Simulation summary

[DFT (r2SCAN)] tetragonal ordered Hg₀.₇₅Zn₀.₂₅Te (I4̄2m): mean atomic volume = 34 Å3/atom
[DFT (r2SCAN)] pyrochlore Mn₂In₂O₇: modulus of elasticity in shear = 109 GPa, Young's modulus = 281 GPa
[DFT (r2SCAN)] hexagonal YFe₂Al (P6₃/mmc): crystal density = 5.71 g cm⁻³, energy relative to competing phases = 50 meV/atom, cohesive energy of the solid = 4.45 eV/atom, density of states at the Fermi level = 0.74 per eV per atom
[hybrid DFT (HSE06)] tetragonal CaBeAsF (P4/nmm): calculated energy gap = 1.8 eV
[DFT (r2SCAN)] tetragonal HfZrSb (I4/mmm): net spin moment = 0.0 μ_B/atom
[r²SCAN+rVV10] hexagonal Sr₂(NO₃)(OH)₃ (P6̄2m): crystal density = 3.64 g cm⁻³, energy relative to competing phases = -28 meV/atom, cohesive energy of the solid = 4.48 eV/atom
[DFT (r2SCAN)] Sc2Ti3Si4 (P21/c), (110) surface: E_surf = 2.0 J m-2
[DFT (r2SCAN)] rhombohedral Th₂TiAl₃ (202̄5) (R3̄m): E_vac − EF = 3.2 eV